Computed values

When a 6-atom Pd cluster on bare Si(100), with buckled dimers (p(2×2)) (lowest form found, unreacted with the surface) is calculated with r2SCAN+rVV10 (remark: this method missed its lab check; an atom lies within the surface; a larger cell may hold a lower, longer shape; rests on an intact structure that is metastable against reacting with the surface; the flat form isn't level), the average binding energy per atom of the supported cluster, free-atom reference (positive = bound) is 4.54 eV, the energy to split into supported clusters of 4 and 2 atoms is 0.26 eV and the energy to split into supported clusters of 3 and 3 atoms is 0.64 eV. When the band of the skeletal bend at CH bonded to two C and Ru (mixed with the bend of CH bonded to two C and Ru; skeletal bend at Ru bonded to two C and 9 Ru; the 2nd highest in wavenumber of 3 such; one mode per cell) at the reacting site after the step RuCp2 → Ru(C5H5)* + C5H5* on clean Ru(0001) (1.0 nm² per periodic cell) is calculated with r2SCAN+rVV10 (remark: not checked against measurements; the product may have lower forms), the infrared intensity I⊥ (per cell, field perpendicular to the surface plane) is 0.0 km/mol.